* MgFePdPt (Pmmm), 1 + 1 superlattice: PBEsol DOS within ~0.4 eV of E_F 0.679 states/eV per atom, spin polarization ratio near the Fermi energy -63.20 %, maximum local spin moment 3.051 μ_B, μ_orb of the most magnetic element 0.056 μ_B
* TiV2MoN2 (Imm2, orthorhombic): PBEsol DOS within ~0.4 eV of E_F 0.711 states/eV per atom
* ZrTiNb4Cd2 (P-4m2), 1 + 1 superlattice: rVV10 DOS within ~0.4 eV of E_F 1.228 states/eV per atom
* Ti2TaNb (P21/m), 2 + 2 superlattice: PBEsol DOS within ~0.4 eV of E_F 1.492 states/eV per atom, Hill-averaged shear modulus G_H 33.04 GPa, Hill Young's modulus E_H 92.30 GPa, Poisson's ratio (Voigt–Reuss–Hill average) 0.397, longitudinal wave velocity of the polycrystalline aggregate 4.630 km s⁻¹, polycrystalline transverse sound velocity 1.915 km s⁻¹
* ZrTiTe4 (P2/m, monoclinic): vdW-DF-C09 DOS within ~0.4 eV of E_F 0.461 states/eV per atom
* Ba2Ca2Mg3Cd (Fmmm, orthorhombic), 1 + 1 superlattice: HSE06 DOS within ~0.4 eV of E_F 0.744 states/eV per atom
* GdH3 (P63/mmc, hexagonal): PBEsol DOS within ~0.4 eV of E_F 0.044 states/eV per atom, spin polarization ratio near the Fermi energy 18.25 %, maximum local spin moment 6.799 μ_B
* CsKGa2Pb2 (P4mm, tetragonal): AM05 DOS within ~0.4 eV of E_F 0.324 states/eV per atom
* RhAuCd2In2 (P4/mmm, tetragonal), 2 + 2 superlattice: PBEsol DOS within ~0.4 eV of E_F 0.451 states/eV per atom, Hill-averaged shear modulus G_H 17.22 GPa, Hill Young's modulus E_H 48.45 GPa, single-crystal elastic constant C11 109.6 GPa, single-crystal elastic constant C12 77.70 GPa, single-crystal elastic constant C13 74.77 GPa
* Sc2Zr3Ti3P4 (Pmm2, orthorhombic), 1 + 1 superlattice: PBEsol DOS within ~0.4 eV of E_F 0.678 states/eV per atom
* MoGeO2 (R-3m, rhombohedral): PBEsol DOS within ~0.4 eV of E_F 0.336 states/eV per atom
* In4Sb (P-3m1): vdW-DF3-opt2 (remark: doubtful: differences from other cells or methods may come from unequal k-meshes, smearings or other settings) DOS within ~0.4 eV of E_F 0.464 states/eV per atom
* NbTaGa (P63/mmc): TASK DOS within ~0.4 eV of E_F 0.633 states/eV per atom
* MnCo3Ga2 (Cmmm): SCAN+rVV10 DOS within ~0.4 eV of E_F 0.598 states/eV per atom, spin polarization ratio near the Fermi energy 10.80 %, maximum local spin moment 3.222 μ_B
* Zr2PtCo3Ge4 (P-4m2, tetragonal): HSE06 DOS within ~0.4 eV of E_F 0.314 states/eV per atom
* TaNbAu6Zn4 (P4/mmm, tetragonal), 1 + 1 superlattice: v2-sregTM DOS within ~0.4 eV of E_F 0.419 states/eV per atom